Computed values

Si(100)-(2×1) surface with one NH₂ and one H per dimer (all NH₂ on the same side of the dimer row), etch step (*Si)2(*SiH)Si(NH2) + HCl(g) → (*Si)2(*SiH)SiCl + NH3(g) (HCl replacing NH2), 1.18 nm² surface cell by r2SCAN+rVV10 (remark: a proton is already shared or passed in the adsorbed state) => zero-point correction to the adsorption energy before reaction 0.18 eV